Computed values

## Zn segregated at the Σ3 (112)[1-10] symmetric tilt grain boundary in fcc Cu, substituting on the most open Cu site, one solute atom per 0.63 nm²
r²SCAN results
remark: this method missed its lab check
solute binding energy relative to a substitutional site in bulk Cu, negative if bound: -0.07 eV

## Nb at the coincidence interface of Cu(111) with β-Si3N4(0001), substituting for Cu 0.7 Å from the interface plane, one solute atom per 0.50 nm², matched at 9:1 surface cells, rotated by 0°, Si3N4 strained by -0.3% and -0.3%
r²SCAN results
remark: not checked against measurements; an idealized interface, with no sites tried inside the Si3N4
solute binding energy relative to a substitutional site in bulk Cu, negative if bound: -0.67 eV

## Ag at the coincidence interface of Cu(111) with Al-terminated α-Al2O3(0001), one solute atom per 0.72 nm², matched at 13:4 surface cells, rotated by 13.9°, Al2O3 strained by -4.2% and -4.2%
RPBE results
remark: not checked against measurements; an idealized interface, with no sites tried inside the Al2O3; the cell's two interfaces act on each other across the thin layer
segregation energy at the most stable site, relative to a substitutional site in bulk Cu (negative = favorable segregation): -0.56 eV

## Sn at the coincidence interface between Cu(111) and bilayer graphene, substituting on the most compressed Cu site, one solute atom per 0.66 nm², matched at 12:13 surface cells, rotated by 16.1°, graphene strained by -1.5% and -1.5%
r2SCAN+rVV10 results
remark: not checked against measurements; an idealized interface, with no sites tried inside the graphene
solute binding energy relative to a substitutional site in bulk Cu, negative if bound: 0.17 eV

## Si segregant at the Ti-terminated Cu(111)/TiN(111) coincidence interface, substituting on the most open Cu site, one solute atom per 0.66 nm², matched at 4:3 surface cells, rotated by 30°, TiN strained by -2.4% and -2.4%
r²SCAN results
remark: not checked against measurements; an idealized interface, with no sites tried inside the TiN
solute binding energy relative to a substitutional site in bulk Cu, negative if bound: -0.35 eV

## P at the coincidence interface of Cu(111) with N-terminated WC-type TaN(0001), one solute atom per 0.66 nm², matched at 4:3 surface cells, rotated by 30°, TaN strained by -0.6% and -0.6%
RPBE results
remark: not checked against measurements; an idealized interface, with no sites tried inside the TaN
segregation energy at the most stable site, relative to a substitutional site in bulk Cu (negative = favorable segregation): -0.38 eV

## Si at the coincidence interface of Cu(111) with Si-terminated 3C-SiC(111), one solute atom per 0.72 nm², matched at 13:9 surface cells, rotated by 13.9°, SiC strained by -1.4% and -1.4%
r²SCAN results
remark: not checked against measurements; an idealized interface, with no sites tried inside the SiC
segregation energy at the most stable site, relative to a substitutional site in bulk Cu (negative = favorable segregation): -0.34 eV

## Cl at the coincidence interface of Cu(111) with Al-terminated wurtzite AlN(0001), most stable interstitial site, one solute atom per 0.72 nm², matched at 13:9 surface cells, rotated by 13.9°, AlN strained by -2.2% and -2.2%
r²SCAN results
remark: not checked against measurements; an idealized interface, with no sites tried inside the AlN
solute binding energy relative to a substitutional site in bulk Cu, negative if bound: -0.19 eV

## Mn solute at the CSL-matched Cu(111)‖Ti(0001) interface, substituting on the most open Cu site, one solute atom per 0.66 nm², matched at 4:3 surface cells, rotated by 30°, Ti strained by -0.6% and -0.6%
r²SCAN results
remark: not checked against measurements; an idealized interface, with no sites tried inside the Ti
solute binding energy relative to a substitutional site in bulk Cu, negative if bound: 0.02 eV

## Zr at the Cu(111)/Ta2N(0001) coincidence interface (trigonal Ta2N, Ta-terminated), one solute atom per 0.72 nm², matched at 13:9 surface cells, rotated by 13.9°, Ta2N strained by -1.2% and -1.2%
r²SCAN results
remark: not checked against measurements; an idealized interface, with no sites tried inside the Ta2N
segregation energy at the most stable site, relative to a substitutional site in bulk Cu (negative = favorable segregation): -0.34 eV

## S solute at the CSL-matched Cu(111)‖Ru(0001) interface, one solute atom per 0.72 nm², matched at 13:12 surface cells, rotated by 16.1°, Ru strained by -2.7% and -2.7%
RPBE results
remark: not checked against measurements; an idealized interface, with no sites tried inside the Ru
segregation energy at the most stable site, relative to a substitutional site in bulk Cu (negative = favorable segregation): -0.67 eV

## Zr at the Cu/SiO2 coincidence phase boundary, (111) plane of Cu against the O-terminated (0001) plane of α-quartz SiO2, one solute atom per 0.66 nm², matched at 4:1 surface cells, rotated by 0°, SiO2 strained by 2.8% and 2.8%
RPBE results
remark: not checked against measurements; an idealized interface, with no sites tried inside the SiO2
segregation energy at the most stable site, relative to a substitutional site in bulk Cu (negative = favorable segregation): -3.90 eV